DFT results

| compound | system | functional | remark | total energy difference with respect to the Pca2_1 ferroelectric film [meV per formula unit] |
|---|---|---|---|---|
| vacancy-compensated Be-doped Hf0.5Zr0.5O2 (monoclinic, P21/c) with 3.12% Be on cation sites and 1.56% vacancies on O sites | in-plane lattice fixed to the polar phase's (111) plane at 0% biaxial strain, most stable orientation of this phase, one Zr16Hf15BeO63 special quasirandom structure | HSE06 on r2SCAN+rVV10 geometries | not checked against measurements; the monoclinic phase is strongly distorted | 10.7 |
| tetragonal (P42/nmc) Hf0.5Zr0.5O2:Sr with Sr at a cation-site fraction of 6.25% and compensating V_O at an O-site fraction of 3.12% | in-plane lattice fixed to the polar phase's (001) plane at -2% biaxial strain, most stable orientation of this phase, one Hf15Zr15Sr2O62 special quasirandom structure | r2SCAN | the same calculation in r2SCAN+rVV10 missed its lab check; the tetragonal cell is distorted, and is tetragonal only on average | -17.9 |
| polar Pca2₁ ZrO2 with cation-site fractions of 6.25% La and 6.25% Nb | in-plane lattice fixed to the polar phase's (001) plane at 0% biaxial strain, most stable orientation of this phase, one Zr28La2Nb2O64 special quasirandom structure | LDA | not checked against measurements | 0.0 |
| polar Pca2₁ phase of HfO2 with 6.25 cat.% Ca and compensating vacancies on 3.12% of O sites | in-plane lattice fixed to the polar phase's (111) plane at +2% biaxial strain, most stable orientation of this phase, one Hf30Ca2O62 special quasirandom structure | r2SCAN | not checked against measurements | 0.0 |
| vacancy-compensated Ba-doped Hf0.5Zr0.5O2 (monoclinic, P21/c) with 3.12% Ba on cation sites and 1.56% vacancies on O sites | in-plane lattice fixed to the polar phase's (001) plane at -3% biaxial strain, most stable orientation of this phase, one Zr16Hf15BaO63 special quasirandom structure | r2SCAN+rVV10 | not checked against measurements | -16.2 |
| antipolar orthorhombic (Pbca) ZrO2 doped with 6.25 cat.% La, charge-compensated by oxygen vacancies on 1.56% of the O sites | in-plane lattice fixed to the polar phase's (111) plane at +1% biaxial strain, most stable orientation of this phase, one Zr30La2O63 special quasirandom structure | r2SCAN+rVV10 | not checked against measurements | -6.5 |
| monoclinic (P21/c) Hf0.5Zr0.5O2 | clamped to the polar phase's (101) plane at -1% biaxial strain, in its own lowest orientation, one quasi-random Hf16Zr16O64 cell | LDA | not checked against measurements; the monoclinic phase is strongly distorted | 73.0 |
| tetragonal (P42/nmc) Hf0.5Zr0.5O2:Gd with Gd at a cation-site fraction of 12.5% and compensating V_O at an O-site fraction of 3.12% | in-plane lattice fixed to the polar phase's (111) plane at 0% biaxial strain, most stable orientation of this phase, one Hf14Zr14Gd4O62 special quasirandom structure | HSE06 on r2SCAN+rVV10 geometries | the same calculation in r2SCAN+rVV10 missed its lab check; the tetragonal cell is distorted, and is tetragonal only on average; nearer to cubic than to tetragonal | -16.4 |
| polar Pca2₁ ZrO2 with cation-site fractions of 6.25% La and 6.25% Ta | in-plane lattice fixed to the polar phase's (001) plane at +2% biaxial strain, most stable orientation of this phase, one Zr28La2Ta2O64 special quasirandom structure | HSE06 on r2SCAN+rVV10 geometries | not checked against measurements | -10.8 |
| polar Pca2₁ phase of HfO2 with 6.25 cat.% Er and compensating vacancies on 1.56% of O sites | in-plane lattice fixed to the polar phase's (001) plane at +2% biaxial strain, most stable orientation of this phase, one Hf30Er2O63 special quasirandom structure | r2SCAN+rVV10 | not checked against measurements | -15.7 |
| polar orthorhombic (Pca21) Hf0.5Zr0.5O2 with Sn on 6.25% of the cation sites | clamped to the polar phase's (001) plane at -2% biaxial strain, in its own lowest orientation, one quasi-random Hf15Zr15Sn2O64 cell | r2SCAN | not checked against measurements | -19.3 |
| polar orthorhombic (Pca21) Hf0.5Zr0.5O2 with uncompensated vacancies on 3.12% of the O sites | clamped to the polar phase's (111) plane at +2% biaxial strain, in its own lowest orientation, one quasi-random Hf16Zr16O62 cell | PBEsol | not checked against measurements | 0.0 |
| polar orthorhombic (Pca21) HfO2 with La on 6.25% of the cation sites and compensating vacancies on 1.56% of the O sites | clamped to the polar phase's (111) plane at -3% biaxial strain, in its own lowest orientation, one quasi-random Hf30La2O63 cell | LDA | not checked against measurements | -1.4 |
| tetragonal (P42/nmc) ZrO2:In with In at a cation-site fraction of 6.25% and compensating V_O at an O-site fraction of 1.56% | in-plane lattice fixed to the polar phase's (111) plane at +2% biaxial strain, most stable orientation of this phase, one Zr30In2O63 special quasirandom structure | PBEsol | the same calculation in r2SCAN+rVV10 missed its lab check; the tetragonal cell is distorted, and is tetragonal only on average | -0.4 |
| titanium-doped HfO2, orthorhombic, space group Pbcn (No. 60), 6.25% cation-site doping | in-plane lattice fixed to the polar phase's (001) plane at 0% biaxial strain, most stable orientation of this phase, one Hf30Ti2O64 special quasirandom structure | r2SCAN+rVV10 | not checked against measurements | 64.7 |
| non-polar orthorhombic (Pbcn) HfO2 with Y on 6.25% of the cation sites and Ta on 6.25% of the cation sites | clamped to the polar phase's (001) plane at -2% biaxial strain, in its own lowest orientation, one quasi-random Hf28Y2Ta2O64 cell | PBEsol | not checked against measurements | 24.6 |
| antipolar orthorhombic (Pbca) Hf0.5Zr0.5O2 doped with 3.12 cat.% Zn, charge-compensated by oxygen vacancies on 1.56% of the O sites | in-plane lattice fixed to the polar phase's (111) plane at 0% biaxial strain, most stable orientation of this phase, one Zr16Hf15ZnO63 special quasirandom structure | LDA | not checked against measurements | -10.0 |
| antipolar orthorhombic (Pbca) ZrO2 doped with 3.12 cat.% Zn, charge-compensated by oxygen vacancies on 1.56% of the O sites | in-plane lattice fixed to the polar phase's (001) plane at -2% biaxial strain, most stable orientation of this phase, one Zr31ZnO63 special quasirandom structure | HSE06 on r2SCAN+rVV10 geometries | not checked against measurements | -30.8 |
| tetragonal (P42/nmc) Hf0.5Zr0.5O2:Y with Y at a cation-site fraction of 12.5% and compensating V_O at an O-site fraction of 3.12% | in-plane lattice fixed to the polar phase's (001) plane at -2% biaxial strain, most stable orientation of this phase, one Hf14Zr14Y4O62 special quasirandom structure | r2SCAN+rVV10 | this method missed its lab check | -25.5 |
| polar Pca2₁ phase of HfO2 with 6.25 cat.% Ba and compensating vacancies on 3.12% of O sites | in-plane lattice fixed to the polar phase's (111) plane at +2% biaxial strain, most stable orientation of this phase, one Hf30Ba2O62 special quasirandom structure | PBEsol | not checked against measurements | 0.0 |
| polar Pca2₁ phase of HfO2 with 6.25 cat.% Y and compensating vacancies on 1.56% of O sites | in-plane lattice fixed to the polar phase's (111) plane at +1% biaxial strain, most stable orientation of this phase, one Hf30Y2O63 special quasirandom structure | r2SCAN | not checked against measurements | 0.0 |
| polar orthorhombic (Pca21) HfO2 with N on 3.12% of the anion sites and compensating vacancies on 1.56% of the O sites | epitaxially matched to polar-phase (111) at +2% in-plane biaxial strain, oriented to minimize its own energy, Hf32O61N2 cell | HSE06 on r2SCAN+rVV10 geometries | not checked against measurements | 0.0 |
| polar orthorhombic Hf0.5Zr0.5O2 with Ce substituting for 12.5% of the cations | in-plane lattice fixed to the polar phase's (111) plane at +2% biaxial strain, most stable orientation of this phase, one Hf14Zr14Ce4O64 special quasirandom structure | PBEsol | not checked against measurements | 0.0 |
| polar orthorhombic (Pca21) ZrO2 with N on 3.12% of the anion sites and compensating vacancies on 1.56% of the O sites | epitaxially matched to polar-phase (001) at -2% in-plane biaxial strain, oriented to minimize its own energy, Zr32O61N2 cell | r2SCAN+rVV10 | not checked against measurements | -26.3 |
| antipolar orthorhombic (Pbca) Hf0.5Zr0.5O2 doped with 6.25 cat.% Mg, charge-compensated by oxygen vacancies on 3.12% of the O sites | in-plane lattice fixed to the polar phase's (001) plane at -2% biaxial strain, most stable orientation of this phase, one Hf15Zr15Mg2O62 special quasirandom structure | PBEsol | not checked against measurements | -41.4 |
| polar Pca2₁ phase of HfO2 with 12.5 cat.% Al and compensating vacancies on 3.12% of O sites | in-plane lattice fixed to the polar phase's (111) plane at -2% biaxial strain, most stable orientation of this phase, one Hf28Al4O62 special quasirandom structure | r2SCAN | not checked against measurements; a more distorted form of the stress-free polar phase is lower | 0.0 |
| antipolar orthorhombic Pbca Hf0.5Zr0.5O2 with cation fractions of 6.25% yttrium and 6.25% tantalum | in-plane lattice fixed to the polar phase's (001) plane at 0% biaxial strain, most stable orientation of this phase, one Hf14Zr14Y2Ta2O64 special quasirandom structure | r2SCAN | not checked against measurements | -11.1 |
| antipolar orthorhombic Pbca Hf0.5Zr0.5O2 with a titanium cation fraction of 12.5% | in-plane lattice fixed to the polar phase's (111) plane at -2% biaxial strain, most stable orientation of this phase, one Hf14Zr14Ti4O64 special quasirandom structure | HSE06 on r2SCAN+rVV10 geometries | not checked against measurements | -13.0 |
| polar Pca2₁ phase of HfO2 with 6.25 cat.% Sc and compensating vacancies on 1.56% of O sites | in-plane lattice fixed to the polar phase's (111) plane at +2% biaxial strain, most stable orientation of this phase, one Hf30Sc2O63 special quasirandom structure | LDA | not checked against measurements | 0.0 |
| tetragonal (P42/nmc) HfO2:Sr with Sr at a cation-site fraction of 6.25% and compensating V_O at an O-site fraction of 3.12% | in-plane lattice fixed to the polar phase's (111) plane at -2% biaxial strain, most stable orientation of this phase, one Hf30Sr2O62 special quasirandom structure | PBEsol | the same calculation in r2SCAN+rVV10 missed its lab check; the tetragonal cell is distorted, and is tetragonal only on average | -34.4 |
| polar Pca2₁ phase of ZrO2 with 6.25 cat.% Ga and compensating vacancies on 1.56% of O sites | in-plane lattice fixed to the polar phase's (001) plane at +2% biaxial strain, most stable orientation of this phase, one Zr30Ga2O63 special quasirandom structure | HSE06 on r2SCAN+rVV10 geometries | not checked against measurements | -11.5 |
| tetragonal P42/nmc ZrO2 | -1% biaxial strain relative to the polar phase's (011) plane, lowest-energy orientation for this phase | HSE06 on r2SCAN+rVV10 geometries | the same calculation in r2SCAN+rVV10 missed its lab check | 27.8 |